First-principles data

| Crystal | Symmetry | System | Functional | Remark | Result |
|---|---|---|---|---|---|
| m-zirconia | - | Hf–C complex (Hf<sub>Zr</sub>–C<sub>O</sub>), charge +1, spin 1/2, on the O site with 3 Zr at a mean 2.09 Å, about C1 symmetry, nucleus: O with 3 Zr at 2.13 to 2.29 Å and 1 Hf at 2.14 Å, 2.68 Å from the atom with the most spin | r²SCAN on HSE06 geometries | in a test radical the isotropic part was over 25% off the all-electron value | isotropic ¹⁷O hyperfine constant A<sub>iso</sub> -7.23 MHz; ¹⁷O dipolar hyperfine coupling T (A∥ = a<sub>iso</sub> + 2T) -2.18 MHz |
| β-gallia | - | technetium dopant on a gallium site, charge +2, spin 1, on the Ga site with 6 O at a mean 2.00 Å, about C1 symmetry, nucleus: O with 2 Ga at 1.87 to 2.02 Å and 1 Tc at 1.95 Å, 1.95 Å from the atom with the most spin | r²SCAN on HSE06 geometries | in a test radical the isotropic part was over 25% off the all-electron value | isotropic ¹⁷O hyperfine constant A<sub>iso</sub> -11.0 MHz; ¹⁷O dipolar hyperfine coupling T (A∥ = a<sub>iso</sub> + 2T) -6.71 MHz |
| α-alumina | - | La–Hf complex (La<sub>Al</sub>–Hf<sub>Al</sub>), charge 0, spin 1/2, about C3 symmetry, nucleus: O with 3 Al at 1.80 to 1.94 Å and 1 La at 2.16 Å, 4.05 Å from the atom with the most spin, mean of 3 alike | PBEsol on HSE06 geometries | - | isotropic ¹⁷O hyperfine constant A<sub>iso</sub> -2.64 MHz; ¹⁷O dipolar hyperfine coupling T (A∥ = a<sub>iso</sub> + 2T) -0.75 MHz; ¹⁷O nuclear quadrupole coupling e²Qq/h 3.76 MHz; net spin within the atom's Voronoi cell 0.006 electrons |
| HfZrO4 | Pc | La on Hf's site next to a vacancy of O, polar orthorhombic phase, Hf and Zr in alternate (001) planes, charge 0, spin 1/2, on the O site with 2 Hf and 1 Zr at a mean 2.11 Å, about C1 symmetry, nucleus: O with 2 Hf at 2.03 to 2.24 Å and 1 Zr at 2.15 Å, 4.02 Å from the atom with the most spin | DD-PBE0 on HSE06 geometries | - | isotropic ¹⁷O hyperfine constant A<sub>iso</sub> -7.40 MHz; ¹⁷O dipolar hyperfine coupling T (A∥ = a<sub>iso</sub> + 2T) -1.99 MHz; ¹⁷O nuclear quadrupole coupling e²Qq/h 1.62 MHz; net spin within the atom's Voronoi cell 0.035 electrons |
| magnesium oxide (MgO) | - | Ti–B complex (Ti<sub>Mg</sub>–B<sub>Mg</sub>), charge 0, spin 3/2, about C1 symmetry, nucleus: O with 4 Mg at 1.97 to 2.08 Å and 1 Ti at 2.08 Å, 2.08 Å from the atom with the most spin | HSE | a state with opposed spins is lower; the ground state is unsure | isotropic ¹⁷O hyperfine constant A<sub>iso</sub> -12.5 MHz; ¹⁷O dipolar hyperfine coupling T (A∥ = a<sub>iso</sub> + 2T) -2.71 MHz; ¹⁷O nuclear quadrupole coupling e²Qq/h 2.17 MHz; quadrupolar asymmetry parameter η<sub>Q</sub> 0.31; net spin within the atom's Voronoi cell 0.070 electrons; net s-electron spin within the atom's projector augmented-wave sphere 0.004 electrons |
| antiferrodistortive strontium titanate | - | Ti-site vanadium, charge -1, spin 1, about C1 symmetry, nucleus: O with 1 Ti at 1.84 Å, 1 V at 2.03 Å and 2 Sr at 2.67 to 2.69 Å, 2.03 Å from the atom with the most spin | HSE | some of the distortion may be the host's own | isotropic ¹⁷O hyperfine constant A<sub>iso</sub> 4.11 MHz; ¹⁷O dipolar hyperfine coupling T (A∥ = a<sub>iso</sub> + 2T) 0.36 MHz; ¹⁷O nuclear quadrupole coupling e²Qq/h -0.92 MHz; quadrupolar asymmetry parameter η<sub>Q</sub> 0.04; net spin within the atom's Voronoi cell 0.025 electrons; net s-electron spin within the atom's projector augmented-wave sphere -0.001 electrons |
| HfSiO4 | I41/amd | Si on Hf's site next to Y on Hf's site, charge 0, spin 1/2, about Cs symmetry, nucleus: O with 1 Si at 1.70 Å and 1 Y at 2.50 Å, with the most spin | HSE | a lower, rearranged state exists | isotropic ¹⁷O hyperfine constant A<sub>iso</sub> -44.4 MHz; ¹⁷O dipolar hyperfine coupling T (A∥ = a<sub>iso</sub> + 2T) -129 MHz; ¹⁷O nuclear quadrupole coupling e²Qq/h -14.7 MHz; quadrupolar asymmetry parameter η<sub>Q</sub> 0.46; net spin within the atom's Voronoi cell 0.875 electrons; net s-electron spin within the atom's projector augmented-wave sphere 0.012 electrons |
| monoclinic hafnium oxide | P2<sub>1</sub>/c, No. 14 | Zr–Ti complex (Zr<sub>Hf</sub>–Ti<sub>Hf</sub>), charge +1, spin 1/2, about C1 symmetry, nucleus: O with 1 Ti at 1.88 Å and 2 Hf at 2.16 to 2.21 Å, 2.59 Å from the atom with the most spin | r²SCAN on HSE06 geometries | in a test radical the isotropic part was over 25% off the all-electron value | isotropic ¹⁷O hyperfine constant A<sub>iso</sub> -19.2 MHz; ¹⁷O dipolar hyperfine coupling T (A∥ = a<sub>iso</sub> + 2T) -17.8 MHz |
| rutile germanium dioxide | P4<sub>2</sub>/mnm, No. 136 | vacancy–Si complex (V<sub>O</sub>–Si<sub>Ge</sub>), charge +1, spin 1/2, about C2v symmetry, nucleus: O with 3 Ge at 1.88 to 1.90 Å, 1.88 Å from the atom with the most spin, mean of 2 alike | PBEsol on HSE06 geometries | this charge is never the stable one | isotropic ¹⁷O hyperfine constant A<sub>iso</sub> -24.9 MHz; ¹⁷O dipolar hyperfine coupling T (A∥ = a<sub>iso</sub> + 2T) -3.82 MHz; ¹⁷O nuclear quadrupole coupling e²Qq/h 8.14 MHz; net spin within the atom's Voronoi cell 0.026 electrons |
| cubic yttrium oxide | - | vacancy–N complex (V<sub>O</sub>–N<sub>O</sub>), charge 0, spin 1/2, about C1 symmetry, nucleus: O with 4 Y at 2.22 to 2.35 Å, 2.22 Å from the atom with the most spin | DD-PBE0 on HSE06 geometries | - | isotropic ¹⁷O hyperfine constant A<sub>iso</sub> -13.1 MHz; ¹⁷O dipolar hyperfine coupling T (A∥ = a<sub>iso</sub> + 2T) -3.17 MHz; ¹⁷O nuclear quadrupole coupling e²Qq/h 0.80 MHz; net spin within the atom's Voronoi cell 0.053 electrons |
| alpha-quartz SiO2 | P3221 | Hg on Si's site, charge -1, spin 1/2, about C2 symmetry, nucleus: O with 2 Si at 1.62 to 1.63 Å, 4.41 Å from the atom with the most spin, mean of 2 alike | PBEsol on HSE06 geometries | - | isotropic ¹⁷O hyperfine constant A<sub>iso</sub> -0.25 MHz; ¹⁷O dipolar hyperfine coupling T (A∥ = a<sub>iso</sub> + 2T) -2.89 MHz; ¹⁷O nuclear quadrupole coupling e²Qq/h -4.64 MHz; net spin within the atom's Voronoi cell 0.016 electrons |
| sinoite (disilicon dinitride oxide) | - | Si-site Ni (Ni<sub>Si</sub>), charge 0, spin 2, about C1 symmetry, nucleus: O with 1 Si at 1.60 Å and 1 Ni at 1.77 Å, 1.77 Å from the atom with the most spin | DD-PBE0 on HSE06 geometries | - | isotropic ¹⁷O hyperfine constant A<sub>iso</sub> -19.7 MHz; ¹⁷O dipolar hyperfine coupling T (A∥ = a<sub>iso</sub> + 2T) -3.83 MHz; ¹⁷O nuclear quadrupole coupling e²Qq/h -3.94 MHz; net spin within the atom's Voronoi cell 0.204 electrons |
| rutile titanium dioxide | - | Ti-site Y (Y<sub>Ti</sub>), charge 0, spin 1/2, about C1 symmetry, nucleus: O with 3 Ti at 1.94 to 2.00 Å, 2.76 Å from the atom with the most spin | r²SCAN on HSE06 geometries | in a test radical the isotropic part was over 25% off the all-electron value | isotropic ¹⁷O hyperfine constant A<sub>iso</sub> -5.92 MHz; ¹⁷O dipolar hyperfine coupling T (A∥ = a<sub>iso</sub> + 2T) -4.69 MHz |
| zinc oxide (ZnO) | - | Li–Ag complex (Li<sub>Zn</sub>–Ag<sub>Zn</sub>), charge 0, spin 1, about Cs symmetry, nucleus: O with 2 Zn at 1.98 Å, 1 Li at 2.05 Å and 1 Ag at 2.10 Å, 2.1 Å from the atom with the most spin | HSE | - | isotropic ¹⁷O hyperfine constant A<sub>iso</sub> -23.4 MHz; ¹⁷O dipolar hyperfine coupling T (A∥ = a<sub>iso</sub> + 2T) -37.1 MHz; ¹⁷O nuclear quadrupole coupling e²Qq/h -9.61 MHz; quadrupolar asymmetry parameter η<sub>Q</sub> 0.30; net spin within the atom's Voronoi cell 0.502 electrons; net s-electron spin within the atom's projector augmented-wave sphere 0.009 electrons |
| zirconium silicate (ZrSiO<sub>4</sub>) | I4<sub>1</sub>/amd, No. 141 | H–H complex (H<sub>i</sub>–H<sub>i</sub>), charge +1, spin 1/2, about C1 symmetry, nucleus: O with 1 H at 0.99 Å, 1 Si at 1.69 Å and 2 Zr at 2.30 to 2.59 Å, 2.3 Å from the atom with the most spin | HSE | this charge is never the stable one | isotropic ¹⁷O hyperfine constant A<sub>iso</sub> 6.38 MHz; ¹⁷O dipolar hyperfine coupling T (A∥ = a<sub>iso</sub> + 2T) -1.06 MHz; ¹⁷O nuclear quadrupole coupling e²Qq/h -5.74 MHz; quadrupolar asymmetry parameter η<sub>Q</sub> 0.78; net spin within the atom's Voronoi cell 0.031 electrons; net s-electron spin within the atom's projector augmented-wave sphere -0.001 electrons |
| bixbyite In2O3 | Ia-3 | As on O's site, charge +2, spin 1/2, about C1 symmetry, nucleus: O with 4 In at 2.14 to 2.24 Å, 3.56 Å from the atom with the most spin | DD-PBE0 on HSE06 geometries | this charge is never the stable one | isotropic ¹⁷O hyperfine constant A<sub>iso</sub> -12.0 MHz; ¹⁷O dipolar hyperfine coupling T (A∥ = a<sub>iso</sub> + 2T) -5.58 MHz; ¹⁷O nuclear quadrupole coupling e²Qq/h 1.62 MHz; net spin within the atom's Voronoi cell 0.037 electrons |
| rutile SnO2 | P42/mnm | Hg on Sn's site, charge +1, spin 1/2, about C2h symmetry, nucleus: O with 1 Hg at 2.05 Å and 2 Sn at 2.09 to 2.13 Å, 2.65 Å from the atom with the most spin, mean of 2 alike | r²SCAN on HSE06 geometries | in a test radical the isotropic part was over 25% off the all-electron value | isotropic ¹⁷O hyperfine constant A<sub>iso</sub> -11.5 MHz; ¹⁷O dipolar hyperfine coupling T (A∥ = a<sub>iso</sub> + 2T) -7.86 MHz |